Computed values

[PET-OMat-S (machine-learned potential)] HfZnCu2S2Te2 in Fmm2, at 4 GPa (remark: without LO-TO splitting): top optical phonon = 366 cm-1
[GGA-PBEsol] AuAgY2Te in P-6m2, at 6 GPa (remark: without LO-TO splitting): top optical phonon = 218 cm-1
[r²SCAN] InTlNa2Br4 in P2/m, +3% uniaxial strain along [100] (remark: without LO-TO splitting): top optical phonon = 150 cm-1
[GGA-PBEsol] LiTi2 in I4/mmm (remark: without LO-TO splitting): top optical phonon = 318 cm-1
[rVV10] CdTlFBr2 in P21/m (remark: without LO-TO splitting): top optical phonon = 318 cm-1
[GGA-PBEsol] Pt5IrGe2Si in Amm2 (remark: without LO-TO splitting): top optical phonon = 345 cm-1
[r²SCAN] RhNb in P4/mmm, +2.4% shear strain between [100] and [001] (remark: without LO-TO splitting): top optical phonon = 220 cm-1
[LDA+SOC] Au2CdI4 in I-42m, on the lattice of Ag2CdI4 (remark: without LO-TO splitting): top optical phonon = 146 cm-1
[r²SCAN] Ir2SrO6 in P-31m (remark: doubtful; without LO-TO splitting): top optical phonon = 676 cm-1
[r²SCAN] Cs2Li2SnO4 in C2/m (remark: without LO-TO splitting): top optical phonon = 630 cm-1
[SevenNet-0 (machine-learned potential)] PbSnGe3Si3 in Pm, +1.6% biaxial strain in the (001) plane, other dimensions held (remark: without LO-TO splitting): top optical phonon = 326 cm-1
[GGA-PBEsol] Li5Se in P-62m (remark: without LO-TO splitting): top optical phonon = 420 cm-1